Simulation summary

At the B2GP-PLYP-D3(BJ)//ωB97X-D3(BJ) level, ion-pair production in the gas phase (e + GeCl3(NC4H8) → GeCl2(NC4H8)⁺ + Cl⁻ + e) (ligand: pyrrolidino) (remark: not checked against measurements) shows a thermochemical threshold at 0 K of 7.39 eV. As measured, CoSi2 (Fm-3m) has a work function of 4.55 eV (polycrystal). According to r²SCAN+rVV10//rev-vdW-DF2, the cubic CoSi2 (210) surface (Fm-3m) (outer planes as cut: Co/Si2/Co/Si2 at depths of 0.0/0.6/1.2/1.8 Å) (remark: not checked against measurements) has a vacuum work function of 4.46 eV. At the DFT-PBEsol level, amorphous Rh80O20 (a-Rh80O20) (liquid-quenched) (remark: a learned potential made the glass) shows a typical O–O NN distance of 2.71 Å, a typical interatomic distance from oxygen to the closest rhodium of 1.98 Å and a typical Rh–Rh NN distance of 2.54 Å. According to ωB97M-V//ωB97X-D3(BJ), the gas-phase dissociative electron attachment e⁻ + SiPh(OMe)3 → Si(OMe)3⁻ + Ph (remark: not checked against measurements) has a thermochemical threshold at 0 K of 3.15 eV. According to DFT (r2SCAN), 1/2[1-10](111) slip in cubic ZnTe (F-43m) (glide-type plane, not shuffle) (remark: not checked against measurements) has an unstable stacking energy, atoms relaxed laterally as well as along the fault normal of 616 mJ/m² and a normalized displacement at the GSFE curve maximum, with sideways relaxation also allowed of 0.25. According to r²SCAN+rVV10, an O atom (bonded to C, and to Hf of the surface; accepting an H bond from O) of intact adsorbed hexafluoroacetylacetone (enol) on HfO2 (amorphous, 6.7 surface OH per nm²) (adsorbed at a surface density of 0.84 × 10¹⁴ per cm²) (remark: one small patch, and a learned potential made the glass; at best metastable, as a reacted form is lower; a bond of the surface opens) has a length of the O–C bond of 1.31 Å, an interatomic distance of the O-Hf bond (adsorbate to substrate) of 2.17 Å, a H···acceptor distance of the hydrogen bond accepted from O of 1.78 Å and a height z (z = 0 at the top heavy atom of the adsorbate-free surface) of -1.1 Å. At the HSE06 on r²SCAN+rVV10 geometries level, a vacuum-separated ZrO2 (011) slab containing 8 cation layers and constructed from the monoclinic structure (space group P21/c) (biaxial strain ε = -1.5%, bare surfaces) (remark: this method missed its lab check; the k-mesh can miss a band edge) shows a bulk-referenced ionization potential (average of the two surfaces) of 7.97 eV. At the HSE06 on r²SCAN geometries level, an O atom (bonded to 2 Ga and 1 Zn; 3.61 Å from the defect) at interstitial H (charge +1; as a hydroxyl; nearest metals Ga at 2.3 Å, Zn at 2.4 Å, Zn at 2.5 Å, Ga at 2.6 Å and Zn at 3.2 Å) in a-InGaZnO4 (cooling rate 3 K/ps) (remark: such values missed their lab check; a learned potential made the glass) shows a ¹⁷O C_Q of 5.14 MHz.